Computed values

fluorite-type Al<sub>2</sub>Au, point defect Re<sub>Au</sub>, 1-in-16 replacement; BEEF-vdW (remark: doubtful: it includes the strain energy of another functional's geometry); substitutional energy: 1.44 eV
Si<sub>4</sub>Ge<sub>3</sub>Sn in C2, No. 5, point defect Sb<sub>Sn</sub>, 1-in-6 replacement; r2SCAN+SOC (remark: doubtful); substitutional energy: 0.43 eV